DFT results

beta-Si3N4 [P63/m], Pd on Si's site, charge -3, spin 1/2, about C1 symmetry by PBEsol on HSE06 geometries => sum of N atomic spin populations 0.36 electrons, sum of Pd atomic spin populations 0.56 electrons, sum of Si atomic spin populations 0.07 electrons